crystal  symmetry  system  theory  remark  result
InSnSb  P3m1  -1.5% [0001] uniaxial strain  LDA  -  calculated energy gap 0.00 eV
Mg3HfTi2N6  C2/m  -  optPBE-vdW  -  mean atomic volume 10.5 Å³/atom
GeTiO₄  P2/c  -  B1WC  -  calculated direct gap Eg,dir 4.015 eV
TiV₅Sb₂  P4̄m2  -  GGA-PBEsol  -  average DOS within approximately ±0.2 eV of the Fermi level 1.145 states/eV per atom; Hill shear modulus 55.73 GPa; E_VRH 151.4 GPa; single-crystal elastic constant C11 278.6 GPa; single-crystal elastic constant C12 129.2 GPa; single-crystal elastic constant C13 135.5 GPa
Cu3Co  Pmmm  -  LDA  -  calculated energy gap 0.00 eV
MgZn₄S₃Se₂  R3m  -  r²SCAN  without LO-TO splitting  highest-frequency Γ mode without LO–TO splitting 385 1/cm
Ti₂Co  I4/mcm  -  LDA  -  average DOS within approximately ±0.2 eV of the Fermi level 1.319 states/eV per atom
Co₄Ti₃Al  Im3̄m  -  r2SCAN+rVV10  -  mean atomic volume 12.7 Å³/atom
Pt₂Ni₂AgIrAl₆  I4mm  -  HISS+SOC  -  average DOS within approximately ±0.4 eV of the Fermi level 0.230 states/eV per atom
InGaP₂  Pmc2₁  -  GGA-PBEsol  -  E_form -0.29 eV per atom
YbRu2Si2  I4/mmm  -  MACE-MPA-0 (machine-learned potential)  -  mean atomic volume 17.2 Å³/atom
Sc₆NiPd₂Zn₃  Cmmm  -  GGA-PBEsol  -  average DOS within approximately ±0.4 eV of the Fermi level 0.725 states/eV per atom; Hill shear modulus 43.69 GPa; E_VRH 114.4 GPa; highest zone-center phonon frequency of the computed cell 257.0 1/cm; formation energy referenced to the P4/mmm phases of Sc₂NiZn and Sc₂PdZn 5.552 meV atom⁻¹; ν_VRH 0.309
MgCu₂GeSe₄  I4̄2m  +3% [001] uniaxial strain  PET-OMat-S (machine-learned potential)  without LO-TO splitting  highest-frequency Γ mode without LO–TO splitting 286 1/cm
Ga₃AlAsSb₃  Pmm2  -  HISS+SOC  -  mean atomic volume 26.9 Å³/atom
Hg₃ZnS₂Te₂  Pmm2  +2.4% (001) biaxial strain, out-of-plane dimension fixed  Stillinger-Weber (force field)  without LO-TO splitting  highest-frequency Γ mode without LO–TO splitting 389 1/cm
PtCu2  I4/mmm  -  GGA-PBEsol  -  average DOS within approximately ±0.2 eV of the Fermi level 0.376 states/eV per atom; mean Fermi velocity ⟨vF⟩ 7.789 10⁵ m/s; free-carrier plasma energy averaged over all directions 7.082 eV; intraband plasma frequency ωp (E ∥ ab) 7.329 eV; Drude ħω_p (c-axis component) 6.562 eV; orientation-averaged ρλ product 8.072 10⁻¹⁶ Ω m²